DFT results

crystal & space group & case & theory & work function [eV] & experimental value \\
\hline
LiRu2Si & Fm-3m & (210) surface & DFT-r2SCAN & 3.69 & - \\
trigonal Be2Ni3Si (10-12) surface & P-3m1 & no spin & DFT-r2SCAN & 5.09 & - \\
tetragonal OsB4 (osmium tetraboride) & P42/nmc & (001) face & DFT-r2SCAN & 5.02 & - \\
monoclinic RuLa2N3 (101) surface & C2/c & - & r2SCAN+rVV10 & 2.55 & - \\
orthorhombic PtNiCo (010) surface & Ama2 & - & DFT-r2SCAN & 5.02 & - \\
monoclinic Rh8Ni3 (10-1) surface & C2/m & - & DFT-r2SCAN & 4.56 & - \\
super-Cmcm indium monoantimonide (021) surface & - & - & r2SCAN+rVV10 & 4.43 & InSb (zinc blende, F-43m): work function = 4.77 eV \\
Tc3N & P-6m2 & (0001) surface & DFT-r2SCAN & 5.62 & - \\